Crystal & Case & Theory & Shortest adsorbate–surface C–Ti distance [angstrom] \\
\hline
CF$_3$ on unpassivated TiN(100) & molecular adsorbate, areal density 0.86 nm⁻² & rev-vdW-DF2 & 2.28 \\